Calculated properties

r²SCAN gives C₈H₈O₂Se₂ (#2) (in the C₈H₈O₂S₂ lattice) an electron effective mass m* of 1.95 m₀. rev-vdW-DF2 predicts that As₄SO₇ (#2) has an electron effective mass m* of 1.48 m₀. r²SCAN gives Ga₂SSe₂ (#12) an electron effective mass m* of 0.42 m₀. GGA-PBEsol predicts that Pb₄SSe₂Te (#12) (+0.75% biaxial strain parallel to (001)) (remark: doubtful) has an electron effective mass m* of 0.11 m₀. r2SCAN+D3(BJ) predicts that CH₈N₄O₄S (#2) (at p = 2 GPa) (remark: doubtful) has an electron effective mass m* of 4.10 m₀. r²SCAN predicts that SrInAlSe₄ (#125) has an electron effective mass m* of 0.29 m₀. GGA-PBEsol predicts that LiBiO₂ (#194) has an electron effective mass m* of 0.40 m₀. HSE predicts that ScHOSe (#11) (in the LuHOSe lattice) has an electron effective mass m* of 1.05 m₀. HSE12 gives K₂HgSiSe₄ (#121) an electron effective mass m* of 0.31 m₀. mBJ gives ZnIn2SnO6 (R3) an electron effective mass m* of 0.29 m₀. optB88-vdW predicts that M'-type yttrium tantalate has an electron effective mass m* of 1.70 m₀. SCAN gives Al₄PAsSb₂ (#121) an electron effective mass m* of 0.32 m₀.